Computed values

Within DFT-r2SCAN, face-centered cubic actinium (no spin) is found to have a V/N of 46 Å³ per atom.
Within r2SCAN+U, a (021)-oriented surface of SrMoO3 (strontium molybdenum trioxide) in C2/m (remark: with the H2O split) is found to have a H2O adsorption energy at a metal or metalloid cation site of -1.62 eV and an E_ads(CO) − E_ads(H2O) on a metal or metalloid ion of 0.65 eV.
CsAl2Hf2F15 (cesium aluminum hafnium fluoride) in C2 was studied in DFT-HSE06, where its calculated band gap equals 9.5 eV.
Within DFT-r2SCAN, Ir3Cu intermetallic in P63/mmc (no spin) is found to have a calculated density of 19.39 g/cm³, a crystal binding energy relative to isolated atoms of 6.08 eV/atom and an electronic density of states at the Fermi level N(EF) of 1.481 per eV per atom.
Tm2Hf2O7 (thulium hafnate) in Ama2 was studied in DFT-r2SCAN, where its εs equals 23.
AlOF (aluminum fluoride oxide) in Pnma was studied in DD-r2SCANH, where its calculated band gap equals 10.3 eV.
Rb3Y18Sn4Se17 in C2/m was studied in DFT-PBEsol, where its heat of formation equals -1.6 eV/atom.
Ti2W3N5 (titanium tungsten nitride) in Amm2 was studied in DFT-r2SCAN, where its bulk elastic modulus equals 364 GPa.